First-principles data

We ran rMS-RPBEl on CaMoS₄ in I4₁/a and found that its hole effective mass (harmonic mean over directions) is 1.257 mₑ.
When Ba₂Sr₂Zn in I4/mmm (+2.25% uniaxial deformation along [100]) is calculated with AM05, the average DOS within approximately ±0.2 eV of the Fermi level is 0.948 states/eV per atom, the ΔE vs. the undeformed cell is 1.056 meV/atom and the stress along the uniaxial loading direction (positive for tension) is 0.475 GPa.